{"compound": "m-HfO2", "system": "Hf-site P, charge 0, spin 1/2, about C1 symmetry, nucleus: Hf with 7 O at 2.03 to 2.23 Å, 3.44 Å from the atom with the most spin", "method": "DFT-HSE06", "remark": "this charge is never the stable one; the isotropic part lacks core polarization", "principal component of A(¹⁷⁷Hf) with the smallest absolute value [MHz]": 12.2, "intermediate-magnitude principal value of the ¹⁷⁷Hf hyperfine tensor [MHz]": 12.4, "¹⁷⁷Hf principal hyperfine coupling constant (largest in magnitude) [MHz]": 17.2}
{"compound": "gaseous BCl(NMe2)2", "system": "name: chlorobis(dimethylamino)borane", "method": "PBE0-D3(BJ)//ωB97X-D3(BJ)", "remark": "not checked against measurements", "IP_ad [eV]": 7.80}
{"compound": "amorphous form of AlOF", "system": "reaction Al* + F* + SiI4(g) → AlI* + SiFI3(g) at a top Al atom (originally bonded to 4 F and 2 O), reconstructed surface, 1.39 nm² cell", "method": "HSE06-D3(BJ)//r²SCAN+rVV10", "remark": "not checked against measurements; one site of one small amorphous model", "ΔE_rxn for the ligand-uptake step [eV]": -0.33}
{"compound": "amorphous InGaZnO4 with 6.9 OH per nm²", "system": "etch step *Ga + *OH + HCl(g) → *Ga-Cl + H2O(g) (HCl turning OH into H2O, with its Cl going to Ga), 1.16 nm² cell", "method": "r²SCAN+rVV10", "remark": "not checked against measurements; one patch of a glass that a learned potential made; the surface is metastable, as it has a lower form", "reactant adsorption energy before reaction (negative means binding) [eV]": -0.48, "reaction energy from the separated reactants to the separated products [eV]": -0.75, "ΔE from separated reactants to adsorbed products, prior to desorption [eV]": -1.45, "energy of the desorbed gaseous product relative to its adsorbed state [eV]": 0.70}
{"compound": "Al3Ru2", "space_group": "#139", "system": "Ru-site W", "method": "PBEsol + defect scattering theory", "remark": "not checked against measurements", "orientationally averaged specific residual resistivity (dilute limit) [μΩ cm per at.%]": 37.1}
{"compound": "pair of neutral Fe and In atoms in vacuum", "system": "lowest-energy state found, with respect to the isolated atoms", "method": "scalar-relativistic LDA", "remark": "not checked against measurements", "E_int at R = 2.2 Å [eV]": -2.000, "E_int at R = 2.4 Å [eV]": -2.462}
{"compound": "pair of neutral Al and W atoms in vacuum", "system": "lowest-energy state found, with respect to the isolated atoms", "method": "scalar-relativistic ωB97M-V", "remark": "not checked against measurements", "E_int at R = 0.25 Å [eV]": 9069.7, "E_int at R = 0.3 Å [eV]": 5757.3, "E_int at R = 0.35 Å [eV]": 3845.8, "E_int at R = 0.4 Å [eV]": 2675.9, "E_int at R = 0.45 Å [eV]": 1911.1, "E_int at R = 0.5 Å [eV]": 1384.1}
{"compound": "Si0.5Ge0.5(100)-2×1 with one H saturating the dangling bond of each dimer atom", "system": "etch step (*GeH)(*Si)2SiH + HF(g) → (*Si)2SiHF + *GeH2 (HF breaking the Si-Ge dimer bond), Si site with initial bond lengths Si–H 1.49 Å, Si–Si 2.35 and 2.36 Å, Si–Ge 2.46 Å, cleavage of the 2.46 Å bond, 1.22 nm² surface cell", "method": "r²SCAN+rVV10", "remark": "one random arrangement of the alloy", "zero-point contribution to the activation barrier measured from the adsorbed reactant [eV]": -0.06, "ZPE correction to the transition-state energy relative to the separated reactants [eV]": -0.02, "zero-point energy term in the adsorption energy of the pre-reaction complex [eV]": 0.04, "change in zero-point energy from the separated reactants to the product [eV]": 0.03}
{"compound": "dissociation of [Ru(OH)2(H2O)4]⁺ into [Ru(OH)3(H2O)3] and H⁺ in aqueous solution", "method": "ωB97M-V/C-PCM//B3LYP-D4 with no outer waters and a literature proton hydration energy", "remark": "the same calculation in ωB97M-V/SMD missed its lab check", "pK_a at 25 °C": 5.9}
{"compound": "the gas-phase dissociative ionization e⁻ + IrCp(CO)(NH3) → Ir(CO)(NH3) + Cp⁺ + 2 e⁻", "method": "B2GP-PLYP-D3(BJ)//ωB97X-D3(BJ)", "remark": "not checked against measurements", "minimum energy thermochemically required for the reaction at 0 K [eV]": 11.32}
{"compound": "organosilica glass (SiCOH) with Si:CH3 = 3:1 (model composition Si30C10O55H30)", "system": "one CH4 molecule, site of lowest insertion energy in one supercell, nearest atom of the unperturbed glass 3.07 Å from its center, tightest contact H–H 2.87 Å", "method": "r²SCAN+rVV10", "remark": "not checked against measurements; the glass is a bond-switching model", "incorporation energy E_inc (free-gas reference, negative means bound) [eV]": -0.32, "zero-point correction to the dissolution energy [eV]": 0.03}
{"compound": "gas-phase dissociative electron attachment e⁻ + SiH3(nBu) → SiH3⁻ + nBu", "method": "r²SCAN-D4//ωB97X-D3(BJ)", "remark": "not checked against measurements", "minimum energy thermochemically required for the reaction at 0 K [eV]": 2.00}
{"compound": "gas-phase reaction MoCl3(NH2)2 → MoCl3(NH2) + NH2", "method": "a collision-limit estimate on ωB97M-V//PBE0-D3(BJ)", "remark": "not checked against measurements", "log10 of the upper limit to the high-pressure-limit rate constant (s⁻¹) at 200 °C": -5.8, "log10 of the upper limit to the high-pressure-limit rate constant (s⁻¹) at 300 °C": -1.4, "log10 of the upper limit to the high-pressure-limit rate constant (s⁻¹) at 400 °C": 1.7}
{"compound": "Si–O bond-breaking reaction of the SiO2 model cluster Si(OH)2F-OSi(OH)3 with HF and H3PO4 in water", "system": "1 M pre-complexed etchant, +3 explicit H2O, associative route", "method": "LC-ωPBE-D3(BJ)/SMD//B3LYP-D4", "remark": "this method missed its lab check", "maximum Gibbs energy rise from the reactants or any minimum to a later transition state at 25 °C [kJ/mol]": 47.9, "log10 of the Eyring rate constant per bond (s⁻¹) at 25 °C and 1 M preassociated etchant": 4.4}
{"compound": "Al-doped m-ZrO2 (P21/c), 6.25 cat% Al, with 1.56% compensating O vacancies", "system": "polar-phase (001) in-plane lattice, ε∥ = +2%, this phase in its lowest-energy epitaxial orientation, single quasirandom Zr30Al2O63 supercell", "method": "r²SCAN+rVV10", "remark": "not checked against measurements", "theoretical Eg (counting any defect levels) [eV]": 4.19}
{"compound": "single layer of SnS-type SnSe", "system": "under -2% biaxial strain, relaxed from a polar initial structure", "method": "DFT-PBEsol", "remark": "not checked against measurements; it has no polar well", "valence band maximum with respect to the top-surface vacuum level [eV]": -3.919, "CBM energy referenced to the top-surface vacuum level [eV]": -3.382}
{"compound": "isolated slab with 6 metal-atom layers built from bulk P21/c Hf0.5Zr0.5O2 in the (010) orientation", "system": "alternating Hf/Zr layers, 1 substitution(s) of 2 Cl for one O per 27 Å² cell on each side", "method": "r²SCAN+rVV10", "remark": "not checked against measurements", "⟨d_bond⟩ in cation layer 1 from the higher-E_vac face [Å]": 2.203, "⟨d_bond⟩ in cation layer 2 from the higher-E_vac face [Å]": 2.133, "⟨d_bond⟩ in cation layer 3 from the higher-E_vac face [Å]": 2.134, "⟨d_bond⟩ in cation layer 4 from the higher-E_vac face [Å]": 2.134, "⟨d_bond⟩ in cation layer 5 from the higher-E_vac face [Å]": 2.137, "⟨d_bond⟩ in cation layer 6 from the higher-E_vac face [Å]": 2.155}
{"compound": "clean AlAs (110) facet", "system": "neutral Zn atom on Al's site, 1.36 nm² simulation cell", "method": "RPBE//r²SCAN+rVV10", "remark": "r2SCAN+rVV10 missed its lab check; may include the trapping of the dopant's carrier", "segregation energy from the sixth atomic layer to the top atomic layer, negative if favourable [eV]": -0.46, "E(layer 2) − E(layer 6) [eV]": 0.11, "total-energy difference E_3rd layer − E_6th layer [eV]": 0.01, "ΔE(6→4), negative when favorable [eV]": 0.00}
{"compound": "gaseous AlCl2(OCH2CF3)", "system": "name: dichloro(2,2,2-trifluoroethoxo)aluminium", "method": "binary-encounter-Bethe (BEB) theory on Hartree-Fock orbitals with an ωB97M-V threshold", "remark": "not checked against measurements", "total electron-impact ionization cross section at the peak [Å²]": 15.2, "electron ionization (EI) cross-section peak energy [eV]": 88}
{"compound": "elementary step SiH3* + * → SiH2* + H* on Mo(321)", "method": "r²SCAN+rVV10//rev-vdW-DF2", "remark": "the same calculation in rev-vdW-DF2 missed its lab check", "activation barrier relative to the adsorbed reactant [eV]": 0.09}
{"compound": "gaseous HfMeF3", "system": "name: trifluoro(methyl)hafnium", "method": "ωB97M-V//ωB97X-D3(BJ)", "hafnium 5d content of the orbital containing the added electron in the relaxed negative ion [%]": 48, "hafnium 6s content of the orbital containing the added electron in the relaxed negative ion [%]": 34, "contribution from outside the free atoms' occupied shells to the extra electron's orbital in the optimised anion [%]": 11, "rms radius of the added electron's orbital at the anion equilibrium geometry [Å]": 2.0}
{"compound": "anatase TiO2(001) hydroxylated to 4.7 terminal OH groups/nm²", "system": "surface Ti atom (bonded to 5 O, and to N of the adsorbate; 1.4 Å below the adsorbate-free surface's top heavy atom) beside reacted Hf(NMe2)4 (turned into C8H25HfN4 (with H from the slab, on O and Ti)), coverage = 0.78/nm2", "method": "HSE06 ΔSCF on r²SCAN+rVV10 geometries", "remark": "its lab check passed, but had no case like this; the real surface's full reconstruction is left out; its calibration, in a metal, may not carry over; other products may be lower; less sure, as electrons probably drifted into a level that the hole pulls down; less sure for a transition metal in a compound", "binding energy Eb of the titanium 2p3/2 level with respect to the vacuum level of the surface without adsorbates (calibrated to one measured line) [eV]": 463.37}
{"compound": "diamond cubic Si", "space_group": "#227", "system": "F–vacancy defect pair (F_{i}–V_{Si}), charge 0, spin 1/2, about Cs symmetry, nucleus: Si with 3 Si at 2.32 to 2.33 Å, with the most spin", "method": "r²SCAN on HSE06 geometries", "remark": "the isotropic part lacks core polarization", "²⁹Si isotropic hyperfine coupling constant [MHz]": -314, "A_dip(²⁹Si) (A∥ = A_iso + 2A_dip) [MHz]": -61.4}
{"compound": "TiN(111) with a full monolayer of O at the next-layer N lattice sites and 1/3 ML H bonded to O", "system": "reaction OH* + H2 → H* + H2O, A = 0.93 nm², P = 10 Pa", "method": "transition-state theory on optB88-vdW//r²SCAN+rVV10", "remark": "not checked against measurements", "Arrhenius desorption energy E_des of the gaseous product, T = 250 °C [eV]": 0.52, "log10 of the first-order rate constant for desorption of the gaseous product in s⁻¹ at 250 °C": 10.5}